Simulation summary

crystal & symmetry & system & functional & result \\
\hline
Ba$_2$UCoO$_6$ & Fm-3m & - & optB86b-vdW+U+SOC & largest spin moment on one atom 2.365 μB; largest orbital moment on one atom, in size 0.276 μB \\
SrY$_4$Se$_5$ & R-3m & - & DFT (r2SCAN) & lattice constant a 4.142 Å; lattice constant c 50.55 Å \\
(100)-oriented Rb$_2$MgCl$_2$I$_2$ surface & I4/mmm & slab thickness = 7.6 Å & mBEEF & ionization energy 5.65 eV \\
VOCl & Pmmn & sheet, 1 layer & r²SCAN+rVV10 & largest spin moment on one atom 1.862 μB \\